First-principles data

## monoclinic C8H6S2 in P2_1/c, no. 14, shear strain of +1.2% between the [001] and [010] directions
r2SCAN+D3(BJ) results
calculated band-gap energy: 2.68 eV

## tetragonal lead hafnium tin oxide (Pb2HfSnO6) in P4/mmm, no. 123
DD-r2SCANH results
calculated band-gap energy: 4.02 eV